First-principles data

1. free-standing (100) slab of polar orthorhombic (Pca21) ZrO2 with 8 cation layers, polarization along c, fluorine substituted for oxygen 2:1 on both surfaces, 2 O replaced per surface per 26 Å² cell: HSE06 on r2SCAN+rVV10 geometries (remark: not checked against measurements) surface energy σ (mean of both faces, relative to the crystal and free HF and H2O at 0 K) -1.11 J m⁻², formation energy relative to bulk monoclinic P21/c and gas-phase HF and H2O at 0 K -159.8 meV per cation, bulk energy of the parent phase with respect to monoclinic P21/c bulk 62.7 meV per cation, ΔE per O → 2 F exchange vs. the bare slab (HF in, H2O out, negative if favorable) -1.998 eV, vacuum-level difference ΔE_vac between the two sides (absolute value) 0.00 eV, IE shift vs. bare film (from bulk Ev, avg. of both faces) 1.71 eV
2. free-standing (110) slab of tetragonal (P42/nmc) HfO2 with 6 cation layers, planes indexed using lattice constants 3.6, 3.6, 5.2 Å, after adsorption of 2 HCl on each face of the 26 Å² cell: HSE06 on r2SCAN+rVV10 geometries (remark: not checked against measurements; it may have no barrier to the lower form; only metastable) surface energy σ (mean of both faces, relative to the crystal and free HCl at 0 K) 0.12 J m⁻², E_rel w.r.t. monoclinic P21/c bulk and HCl(g) at 0 K 186.2 meV per cation
3. free-standing (011) slab of polar orthorhombic (Pca21) Hf0.5Zr0.5O2 with 8 cation layers, polarization along the c axis, alternating Hf/Zr layers, per 37 Å² surface cell: 1 adsorbed H2O per side, 1 H⁺ moved from the positive to the negative side: LDA on r2SCAN+rVV10 geometries (remark: not checked against measurements) surface energy σ (mean of both faces, relative to the crystal and free H2O at 0 K) 0.83 J m⁻², E_rel w.r.t. monoclinic P21/c bulk and H2O(g) at 0 K 285.2 meV per cation, bulk energy of the parent phase with respect to monoclinic P21/c bulk 43.3 meV per cation